Computed values

## InGaZnO4 in the amorphous state, O atom (bonded to 3 In and 1 Ga; 2.98 Å from the defect) at interstitial H (charge -1; as H on metal; nearest metals Zn at 1.6 Å, In at 2.1 Å, Zn at 2.8 Å, In at 3.0 Å and Ga at 3.3 Å)
HSE06 on r2SCAN geometries results
remark: such values missed their lab check; a learned potential made the glass; usually not the lowest form at this charge
¹⁷O C_Q: 3.86 MHz

## isolated neutral H–Sr atom pair, lowest electronic state found, classical scattering, repulsive part of the potential, H projectile on a stationary Sr target, lab-frame energy
scalar-relativistic r2SCAN results
remark: not checked against measurements
elastic stopping cross section at 101 eV: 2.54 eV Å²
elastic stopping cross section at 303 eV: 3.27 eV Å²
elastic stopping cross section at 1012 eV: 3.55 eV Å²
elastic stopping cross section at 3035 eV: 3.37 eV Å²